Calculated properties

LaSe₂ (lanthanum selenide) (space group No. 14), (001) facet, 12.6 Å film | r2SCAN | electron affinity χ 3.5 eV
ordered Cd₀.₈Zn₀.₂S₀.₂Te₀.₈ (100) (space group No. 44), 4.4 Å film | vdW-DF3-opt1 | electron affinity χ 3.9 eV
In₂STe₂ (100) (space group No. 44), 8.7 Å film | EV93 | electron affinity χ 3.5 eV
Cs₂CuAuCl₆ (cesium copper gold chloride) (space group No. 139), (100) facet, 3.6 Å film | PBEsol | electron affinity χ 5.0 eV